Calculated properties

Formula, Case, Functional, Remark, Initial-state In 1s binding-energy shift (relative to its element's mean in the defect-free film) [eV], Initial-state In 1s binding-energy shift (relative to the same atom without the defect) [eV]
amorphous phase of In-Ga-Zn-O with 5:1:3 cation stoichiometry, "In atom (with a share of the trapped electrons; neighbours O at 2.10, 2.21, 2.27, 2.30 and 2.36 Å; nearest metal In at 2.75 Å; 2.64 Å from the defect) at interstitial H (charge -1; as a hydroxyl; nearest metals Zn at 2.6 Å, In at 2.6 Å, Zn at 3.0 Å, In at 3.0 Å and In at 3.2 Å)", r2SCAN, "not checked against measurements; a learned potential made the glass; it may ionize in a larger cell; metals trap two of the electrons, and in HSE06 such forms are almost never as stable as charge +1; includes a lasting rearrangement of the glass; without the cell's charged background, about 0.2 eV higher per unit of positive charge; with the core hole its sign may differ", 0.13, 0.44